Calculated properties

hexagonal CoSnTa in P-62m was studied in r2SCAN meta-GGA, where its volume equals 16.1 Å³ per atom.
trigonal NiPt2 in P-3m1 was studied in r2SCAN meta-GGA, where its volume equals 14.2 Å³ per atom.
orthorhombic LaPdZn in Pnma was studied in SevenNet-l3i5 (machine-learned potential), where its volume equals 22.0 Å³ per atom.
Within revTPSS, cubic Ba2MgO6Se in Fm-3m is found to have a volume of 12.7 Å³ per atom.